the aqueous cleavage of the Si-O bond of Si(OH)3-OAl(OH)2(H2O) (a cluster model of a silicate of Al) by HF with H3O⁺, 3 further explicit waters, etchant at 1 mol/L, its parts already together, associative path by ωB97M-V/C-PCM//B3LYP-D4 (remark: this method missed its lab check; the change with temperature is unreliable; the metal has fewer neighbors than in many solids, so may react far more easily than its film; the metal may hold too few waters; forms with a further bridge, which can be much lower, were left out) => base-10 logarithm of the per-bond Eyring rate in s⁻¹ at 80 °C and a pre-associated etchant concentration of 1 mol L⁻¹ 4.0
wet chemical oxidation of the Si-Si bond in silicon (cluster model Si(SiH$_3$)(OH)$_2$-SiH$_3$) by aqueous HO$_2$⁻, 1 further explicit water, etchant at 1 mol/L, multistep oxidation by ωB97M-V/C-PCM//B3LYP-D4 (remark: this method missed its lab check; the change with temperature is unreliable; rough, as its top isn't a saddle; with so few waters the barrier may be far off) => lg(k/s⁻¹) per bond from Eyring theory at 80 °C and c(etchant) = 1 mol/L 9.8